DFT-r2SCAN gives the vacancy-boron pair (Va_Be–B_Be) in wurtzite beryllium oxide in P63mc, hexagonal (charge -1, atom: O with 3 Be at 1.53 to 1.55 Å, 1.8 Å from the defect) an O Bader charge q (ground state) of -1.68 e and a Bader charge difference Δq of O (defective minus pristine crystal) of 0.04 e.
DFT-HSE06 predicts that the tellurium-tin pair (Te_Si–Sn_Si) in silicon (energetically preferred configuration in each charge state) has a minimum eigenvalue of the elastic dipole tensor P(q = +2), electron chemical potential at the VBM (positive for a defect that expands the host) of 14.1 eV, a median eigenvalue of Pij for q = +2 and EF = Ev (positive = lattice expansion) of 15.6 eV and a P1 in the +2 charge state for EF = Ev (elastic dipole principal values ordered P1 ≥ P2 ≥ P3, positive for dilatation of the crystal) of 15.6 eV.
r²SCAN+rVV10 predicts that sphalerite-structure Al0.75Sc0.25N:(Zn,Hf) with 4.17 at.% Zn and 4.17 at.% Hf relative to all cations (σ = 0, single SQS configuration, Al32Sc12Hf2Zn2N48) has a V/N_cation of 23.11 Å^3.
transition-state theory on HSE06-D3(BJ)//r²SCAN+rVV10 gives the reaction Ga-O-H* + Sn(NMe2)4 → Ga-O-Sn(NMe2)3* + HNMe2 (next cycle's ligand exchange; following O-H* + GaMe3 → O-GaMe2* + CH4 and then O-GaMe2* + H2O → O-GaMe(OH)* + CH4 and then O-GaMe(OH)* + H2O → O-Ga(OH)2* + CH4; the grafted Ga is bonded to one O and one OH of the surface) on (101)-oriented alpha-cristobalite SiO2 with a silanol number of 4.9 OH/nm2 (all single silanols) (simulation cell of area 1.63 nm²) (remark: r2SCAN+rVV10 missed its lab check on barriers; a barrierless path may exist; a lower path may exist; the products lie above the transition state; the starting surface has a lower form) a log10 of the first-order rate constant in s⁻¹ for barrier crossing from the adsorbed state at 100 °C of 8.8, a log10 of the first-order rate constant in s⁻¹ for barrier crossing from the adsorbed state at 200 °C of 9.7, a log10 of the first-order rate constant in s⁻¹ for barrier crossing from the adsorbed state at 300 °C of 10.3 and a log10 of the first-order rate constant in s⁻¹ for barrier crossing from the adsorbed state at 400 °C of 10.7.
r²SCAN+rVV10 predicts that the reaction Nb-O + CH3OH → Nb-OCH3 + H-O of one molecule with one Nb-O bond in amorphous Nb2O5 (mean over 3 typical bonds) (remark: this method missed its lab check on reaction energies; a learned potential made the glass; the search is unsure in glasses with a metal; at some sites the attacked bond doesn't fully break; the search may have missed a lower form; at some sites it includes a lasting rearrangement of the glass) has a ΔEr with respect to the isolated gas molecule and the empty glass host (exothermic if < 0) of 0.18 eV.
DFT-HSE06 gives As on the Ga site near the interface of Al2O3 on As-terminated GaAs(001) (8.1 Å into GaAs from interface 2, lower As-terminated (001) GaAs against Al2O3, site bonded to 4 As) (remark: one site in one model; this method missed its lab check) a U_eff = E(q+1) + E(q−1) − 2E(q) at q = +1 of 0.34 eV.
DFT-r2SCAN predicts that an In atom (bonded to 5 O at 2.02 to 2.20 Å) in non-crystalline In–Ga–Zn oxide with [In]:[Ga]:[Zn] = 2:3:1 (defect-free, melt-quenched sample 4) (remark: such values missed their lab check, which had only other elements; a learned potential made the glass; the sign means little, as η is near 1) has a QCC C_Q for In-115 of -177 MHz and an electric field gradient asymmetry parameter of 0.99.
optB86b-vdW predicts that a GaS/PtSSe van der Waals heterostructure with GaS below and PtSSe above, AbbA CbA stacked, PtSSe sequence Se-Pt-S from the bottom (stacking notation starts at the bottom, capitals mark anions, common in-plane lattice imposed on the layers) (remark: not checked against measurements) has an energy of the valence band top measured from the vacuum level above of -6.498 eV and an energy of the conduction band bottom with the top-side vacuum level set to zero of -4.961 eV.